When Mn2Cu in Fmmm is calculated with r2SCAN meta-GGA, the computed VBM–CBM gap is 0.00 eV.
We ran r2SCAN+rVV10 on NaCl-type magnesium polonide (remark: without spin-orbit coupling) and found that its computed VBM–CBM gap is 0.46 eV.
We ran r2SCAN meta-GGA on the yttrium nickel rhodium germanide Y₂NiRh₃Ge₄ in P4̄m2, No. 115 and found that its computed VBM–CBM gap is 0.00 eV.
When CN₂S₂Cl₂ in P2₁/m, No. 11 is calculated with r2SCAN+D4, the computed VBM–CBM gap is 1.15 eV.